Computed values

According to our DFT code (r2SCAN), GaAs with 32% AlAs, doped with 10^17.4 cm⁻³ Be, grown at 900 °C with anion share 0.5 (remark: in holes, at the solubility limit) has a log10 doping limit (cm⁻³) of 20.31.
According to our DFT code (r2SCAN), CuGaO$_{2}$–CuAlO$_{2}$ alloy (5% CuAlO$_{2}$) doped with Mg to 10^20.7 cm⁻³, grown at 1050 °C, anion share 1, copper share 1 and a hydrogen partial pressure of 10^0 bar, with a post-growth anneal at 500 °C (remark: hydrogen from H2 or its compound with the anion, whichever gives it the lower chemical potential; in holes, at the solubility limit) has a log10 doping limit (cm⁻³) of 21.32.
At the HSE06 defect energies with mass action level, tantalum-doped MoS$_{2}$ containing 25 mol% WS$_{2}$, with a dopant concentration of 10^20.6 cm⁻³, after growth in 10^−4 bar of hydrogen at 1100 °C and anion share 0.6 followed by annealing at 675 °C (remark: hydrogen from H2 or its compound with the anion, whichever gives it the lower chemical potential; in holes, at the solubility limit) shows a log10 doping limit (cm⁻³) of 20.77.
At the VASP (PBEsol with hybrid band edges) level, niobium-doped MoS$_{2}$ containing 30 mol% WS$_{2}$, with a dopant concentration of 10^20.7 cm⁻³, after growth in 10^−4 bar of hydrogen at 1100 °C and anion share 0.88 followed by annealing at 675 °C (remark: hydrogen from H2 or its compound with the anion, whichever gives it the lower chemical potential; in holes, at the solubility limit) shows a log10 doping limit (cm⁻³) of 20.55.
At the DFT code (r2SCAN) level, zinc-doped GaSb with a dopant concentration of 10^20.02 cm⁻³, annealed at 400 °C after growth at 700 °C, an anion share of 0.65 and a hydrogen partial pressure of 10^−1 bar (remark: in holes, at the solubility limit) shows a log10 doping limit (cm⁻³) of 20.79.
According to HSE (33% exact exchange) defect energies in mass action, SnSe:Na ([Na] = 10^18.2 cm⁻³, growth temperature 310 °C, anion share 1) (remark: in holes, at the solubility limit) has a log10 doping limit (cm⁻³) of 18.82.
At the VASP (PBEsol with hybrid band edges) level, ZnTe:Li ([Li] = 10^18.3 cm⁻³, growth temperature 1000 °C, anion share 0.8) (remark: in holes, at the solubility limit) shows a log10 doping limit (cm⁻³) of 18.62.
According to VASP (PBEsol with hybrid band edges), gallium-doped silicon grown at 1200 °C with a dopant concentration of 10^20.55 cm⁻³ (remark: in holes, at the solubility limit) has a log10 doping limit (cm⁻³) of 20.04.
According to our DFT code (r2SCAN), SnSe with a SnS content of 35% and sodium doping of 10^19.9 cm⁻³, for a growth temperature of 700 °C and an anion share of 1 (remark: in holes, at the solubility limit) has a log10 doping limit (cm⁻³) of 20.70.
At the VASP (PBEsol) level, WS$_{2}$:Ta ([Ta] = 10^20.7 cm⁻³, growth temperature 1100 °C, anion share 0.65) (remark: in holes, at the solubility limit) shows a log10 doping limit (cm⁻³) of 20.97.
At the VASP (PBEsol) level, Be-doped SiGe (10% Ge, [Be] = 10^20.2 cm⁻³) grown at 850 °C (remark: in holes, at the solubility limit) shows a log10 doping limit (cm⁻³) of 16.76.
At the VASP (PBEsol with hybrid band edges) level, a sample of ZnTe grown at 900 °C (anion share 0.1) with 10^17 Sb and 10^17.5 S dopant atoms per cubic centimeter (remark: in holes, at the solubility limit) shows a log10 doping limit (cm⁻³) of 18.06.